HSEsol gives tetragonal Li$_2$Ba$_2$Mg$_2$Al$_2$GeSiN$_8$ (P$\bar{4}$) a computed energy band gap of 3.47 eV.

HSE06 hybrid DFT predicts that monoclinic Ca$_3$Dy$_2$O$_6$ (C2/m) (remark: 4f levels left out) has a computed energy band gap of 5.57 eV.